Formula  Case  Method  Nearest-neighbor distance from the molecule's H to surface Ru [Å]  Elevation of the precursor's Ru above the highest non-hydrogen atom of the undisturbed layer [Å]  net charge of the adsorbed molecule by Bader charge analysis [e]
Ru(0001) (clean surface)  (1,3-cyclohexadiene)(p-cymene)ruthenium adsorbed on a full inhibitor layer of acetylacetone (enol) (bound by Hacac → C5H7O2* + ½ H2; 2.5 per nm²), less one molecule per cell,, A = 1.57 nm² per cell  r2SCAN+rVV10  2.68  2.7  -0.02